Simulation summary

Calculations on Al(N(CH3)2)3 adsorbed on Al/Sc-terminated Al3Sc(111) precovered with 5.4 I per nm² (2.03 nm² cell) with r2SCAN+rVV10//rev-vdW-DF2 (remark: a rough estimate, and no saddle) yield an energy to press the molecule through the layer, relative to the gas of 0.24 eV.